Simulation summary

At the transition-state theory on r2SCAN+rVV10 level, the reaction N-H* + SiBr4 → N-SiBr3* + HBr (first ligand exchange) on β-Si3N4(0001) with respective NH2 and NH surface densities of 6.0 and 6.0 nm⁻² (A_cell = 1.50 nm²) (remark: this method missed its lab check on barriers) shows a log10 k for the surface reaction of the adsorbed reactant (k in s⁻¹, 300 °C) of 8.8 and a log10 k for the surface reaction of the adsorbed reactant (k in s⁻¹, 400 °C) of 9.3.
According to transition-state theory on RPBE//r2SCAN+rVV10, the etch step (*Ge)2(*GeH)Ge(SH) + HF(g) + HF(g) → (*Ge)2(*GeH)GeF + HF(g) + H2S(g) (HF replacing SH, with a second HF as the proton's relay) on Ge(100)-(2×1):H,SH in which every dimer carries one SH and one H and every SH sits on the same side of the row (Ge site with initial Ge–S 2.26 Å and Ge–Ge 2.45/2.46/2.50 Å, 1.28 nm² cell) (remark: r2SCAN+rVV10 missed its lab check on barriers) has a log10 k (k in s⁻¹) at 25 °C, starting from the adsorbed state of 0.2.
According to transition-state theory on rev-vdW-DF2//r2SCAN+rVV10, the etch step (*Si)2(*SiH)Si(NH2) + HCl(g) → (*Si)2SiCl(NH2) + *SiH2 (HCl breaking the Si-Si dimer bond) on Si(100)-2×1 with each dimer capped by one NH2 and one H and all NH2 aligned along one side of the row (A_cell = 1.18 nm²) (remark: r2SCAN+rVV10 missed its lab check on barriers; a higher saddle may lie on the way; a proton is already shared or passed in the adsorbed state) has a log₁₀ of the surface reaction rate constant k (s⁻¹) from the adsorbed state at 25 °C of -7.7, a log₁₀ of the surface reaction rate constant k (s⁻¹) from the adsorbed state at 250 °C of 1.5 and a log₁₀ of the surface reaction rate constant k (s⁻¹) from the adsorbed state at 600 °C of 6.5.
At the transition-state theory on r2SCAN+rVV10 level, the reaction Y-O-H* + SiH3(NiPr2) → Y-O-SiH3* + HNiPr2 (next cycle's ligand exchange; following O-H* + YCp3 → O-Y(C5H5)2* + CpH and then O-Y(C5H5)2* + H2O → O-Y(C5H5)(OH)* + CpH and then O-Y(C5H5)(OH)* + H2O → O-Y(OH)2* + CpH; the grafted Y is bonded to three O and one OH of the surface) on SiO2(101) (α-cristobalite, 4.9 single silanols/nm²) (A_cell = 1.63 nm²) (remark: this method missed its lab check on barriers; a barrierless path may exist; a surface group had already gained or lost an atom, unlike in the equation; the reference surface relaxed to a lower form; the starting fragment isn't quite the equation's) shows a log10 k for the surface reaction of the adsorbed reactant (k in s⁻¹, 100 °C) of 6.8, a log10 k for the surface reaction of the adsorbed reactant (k in s⁻¹, 200 °C) of 8.2, a log10 k for the surface reaction of the adsorbed reactant (k in s⁻¹, 300 °C) of 9.0 and a log10 k for the surface reaction of the adsorbed reactant (k in s⁻¹, 400 °C) of 9.6.
At the transition-state theory on rev-vdW-DF2//r2SCAN+rVV10 level, the reaction O-H* + ZrCl4 → O-ZrCl3* + HCl (first ligand exchange) on a-InGaZnO4 slab with a surface OH concentration of 6.9 per nm² (A_cell = 1.16 nm²) (remark: r2SCAN+rVV10 missed its lab check on barriers; a higher saddle may lie on the way; one patch of a glass that a learned potential made; other bonds change too; the products lie above the transition state) shows a log10 k for the surface reaction of the adsorbed reactant (k in s⁻¹, 100 °C) of -2.1, a log10 k for the surface reaction of the adsorbed reactant (k in s⁻¹, 200 °C) of 1.2, a log10 k for the surface reaction of the adsorbed reactant (k in s⁻¹, 300 °C) of 3.3 and a log10 k for the surface reaction of the adsorbed reactant (k in s⁻¹, 400 °C) of 4.8.
At the transition-state theory on rev-vdW-DF2//r2SCAN+rVV10 level, the etch step (*Ge)2(*SiF)GeF + HF(g) → (*Ge)2GeF2 + *SiHF (HF breaking the Ge-Si dimer bond) on Si0.5Ge0.5(100)-(2×1) with its dimer atoms each bearing one F (1.22 nm² slab cell) (remark: r2SCAN+rVV10 missed its lab check on barriers; one random arrangement of the alloy) shows a log10 k (k in s⁻¹) at 25 °C, starting from the adsorbed state of -12.0, a log10 k (k in s⁻¹) at 250 °C, starting from the adsorbed state of -1.3 and a log10 k (k in s⁻¹) at 600 °C, starting from the adsorbed state of 4.4.
At the transition-state theory on rev-vdW-DF2//r2SCAN+rVV10 level, the reaction F* + H* → HF (ligand's removal by adsorbed hydrogen; following HF → F* + H*) on unpassivated Ta(110) surface (in-plane supercell area 1.23 nm²) (remark: not checked against measurements; the products lie above the transition state) shows a common logarithm of the reaction rate constant over the barrier (s⁻¹) at T = 100 °C of -20.1, a common logarithm of the reaction rate constant over the barrier (s⁻¹) at T = 200 °C of -12.8, a common logarithm of the reaction rate constant over the barrier (s⁻¹) at T = 300 °C of -8.0 and a common logarithm of the reaction rate constant over the barrier (s⁻¹) at T = 400 °C of -4.6.
According to transition-state theory on r2SCAN+rVV10, the reaction O-Ti(NMe2)3* + H2O → O-Ti(NMe2)2(OH)* + HNMe2 (co-reactant's ligand exchange; following O-H* + Ti(NMe2)4 → O-Ti(NMe2)3* + HNMe2; the grafted Ti is bonded to two O and one OH of the surface) on hydroxylated m-ZrO2(001) slab carrying 7.5 bridging OH groups per square nanometre (A_cell = 1.07 nm²) (remark: this method missed its lab check on barriers; a higher saddle may lie on the way; a lower path may exist; the barrier may be largely the molecule's release from another site) has a log10 k for the surface reaction of the adsorbed reactant (k in s⁻¹, 400 °C) of 0.7.
According to transition-state theory on RPBE//r2SCAN+rVV10, the ligand transfer F* + AlCl(CH3)2 → Cl* + AlF(CH3)2, which hands Cl to a top Al atom (originally bonded to 5 F) on α-AlF3, (11-20) surface (1.39 nm² slab cell) (remark: r2SCAN+rVV10 missed its lab check on barriers; a higher saddle may lie on the way; a lower path may exist; the products lie above the transition state) has a log10 k (k in s⁻¹) at 150 °C, starting from the adsorbed state of 7.7, a log10 k (k in s⁻¹) at 250 °C, starting from the adsorbed state of 8.5 and a log10 k (k in s⁻¹) at 350 °C, starting from the adsorbed state of 9.1.
According to transition-state theory on RPBE//r2SCAN+rVV10, the etch step *RhBr2 + *Br → RhBr3(g) (the Rh is an adatom, and takes Br from the terrace) on Rh(111) with 4.0 Br per nm² on its terrace (0.99 nm² cell) (remark: not checked against measurements; a higher saddle may lie on the way; its electronic state is in doubt; r2SCAN+rVV10's magnetism here may be an artefact; the products lie above the transition state; the saddle may be that of another motion) has a log10(k [s⁻¹]) of the activated step at 25 °C of 8.0, a log10(k [s⁻¹]) of the activated step at 250 °C of 9.7 and a log10(k [s⁻¹]) of the activated step at 600 °C of 10.6.
At the transition-state theory on HSE06-D3(BJ)//r2SCAN+rVV10 level, the reaction OH* → O* + H* (decomposition of an adsorbed fragment; the group's H moves to a surface N atom that is three or more bonds from its site, and its O atom bonds to a surface In atom that is two bonds from its site) at two bonded surface atoms (In-OH and N-H) on otherwise bare InN(11-20) (in-plane supercell area 1.40 nm²) (remark: r2SCAN+rVV10 missed its lab check on barriers; the reference surface relaxed to a lower form) shows a common logarithm of the reaction rate constant over the barrier (s⁻¹) at T = 400 °C of 6.4, a common logarithm of the reaction rate constant over the barrier (s⁻¹) at T = 550 °C of 7.5 and a common logarithm of the reaction rate constant over the barrier (s⁻¹) at T = 700 °C of 8.2.
According to transition-state theory on HSE06-D3(BJ)//r2SCAN+rVV10, the reaction O-H* + SnCl4 → O-SnCl3* + HCl (first ligand exchange) on hydroxylated Al2O3(0001) of the α phase, with 15.3 bridging OH groups per nm² (A_cell = 1.37 nm²) (remark: r2SCAN+rVV10 missed its lab check on barriers; the products lie above the transition state) has a log10 k for the surface reaction of the adsorbed reactant (k in s⁻¹, 100 °C) of 4.8, a log10 k for the surface reaction of the adsorbed reactant (k in s⁻¹, 200 °C) of 6.4, a log10 k for the surface reaction of the adsorbed reactant (k in s⁻¹, 300 °C) of 7.5 and a log10 k for the surface reaction of the adsorbed reactant (k in s⁻¹, 400 °C) of 8.2.
At the transition-state theory on r2SCAN+rVV10 level, the reaction O-H* + InMe3 → O-InMe2* + CH4 (first ligand exchange) on hydroxylated w-ZnO(10-10) (3.0 terminal OH, 3.0 bridging OH and 3.0 H2O per nm²) (in-plane supercell area 1.34 nm²) (remark: this method missed its lab check on barriers; other bonds change too) shows a log10 k (s⁻¹) for barrier crossing from the adsorbed state, 100 °C of 6.5, a log10 k (s⁻¹) for barrier crossing from the adsorbed state, 200 °C of 7.9, a log10 k (s⁻¹) for barrier crossing from the adsorbed state, 300 °C of 8.8 and a log10 k (s⁻¹) for barrier crossing from the adsorbed state, 400 °C of 9.5.
At the transition-state theory on ωB97M-V//r2SCAN+rVV10 level, the reaction CH3* + H* → CH4(g) (recombinative desorption) at two bonded surface atoms (In-CH3 and P-H) on otherwise clean InP(111)A-2×2 (1.80 nm² cell) (remark: r2SCAN+rVV10 missed its lab check on barriers; a higher saddle may lie on the way) shows a common logarithm of the reaction rate constant over the barrier (s⁻¹) at T = 400 °C of -1.2, a common logarithm of the reaction rate constant over the barrier (s⁻¹) at T = 550 °C of 1.4 and a common logarithm of the reaction rate constant over the barrier (s⁻¹) at T = 700 °C of 3.2.